Compound, Case, Theory, Remark, Result
"AlN(10-10), with one OH on each top Al and one H on each top N", "etch step *Al + *NH2 + HCl(g) → *Al-Cl + NH3(g) (HCl turning NH2 into NH3; once the site has reacted with 1 HCl), 0.93 nm² cell", HSE06-D3(BJ)//r²SCAN+rVV10, "the surface is metastable, as it has a lower form", "theoretical HOMO–LUMO gap of the thin slab before the step, including surface states 5.81 eV; highest occupied orbital energy of the initial slab on the absolute vacuum scale -7.86 eV; vacuum-aligned LUMO level of the starting slab -2.05 eV"
β-Si3N4(0001) with 6.0 NH2 and 6.0 NH per nm², "reaction B-N-H* + BCl3 → B-N-BCl2* + HCl (next cycle's ligand exchange; following N-H* + BCl3 → N-BCl2* + HCl and then N-BCl2* + NH3 → N-BCl(NH2)* + HCl and then N-BCl(NH2)* + NH3 → N-B(NH2)2* + HCl; the grafted B is bonded to one NH of the surface), 1.50 nm² cell", HSE06-D3(BJ)//r²SCAN+rVV10, -, "theoretical HOMO–LUMO gap of the thin slab before reaction (including surface states) 4.17 eV; top of the slab's occupied states referenced to vacuum before the step -4.91 eV; E_LUMO − E_vac of the slab before reaction -0.74 eV; theoretical thin-slab band gap including surface states after the reaction and removal of any gaseous product 4.42 eV; highest occupied orbital energy E_HOMO of the reacted slab (vacuum level at zero, any gaseous product desorbed) -5.52 eV; post-reaction slab LUMO (vs. vacuum, any volatile product removed) -1.10 eV"
Si(110) with a monolayer of H (one on each outermost Si atom), "etch step (*Si)(*SiH)2SiBr + Br2(g) → (*Si)(*SiH)SiBr2 + *SiHBr (Br2 breaking the Si-Si chain bond), 1.25 nm² supercell", HSE06-D3(BJ)//r²SCAN+rVV10, "its k-points omit Γ, so the gap may be too wide", "theoretical HOMO–LUMO gap of the thin slab before the step, including surface states 2.51 eV; highest occupied orbital energy of the initial slab on the absolute vacuum scale -5.71 eV; vacuum-aligned LUMO level of the starting slab -3.20 eV"